Computed values

- Si: the Si(001) surface with 1 B and 3 Ge added, and 1 Si removed, structure d34692: PBEsol E_rel (start = 0) -1.78 eV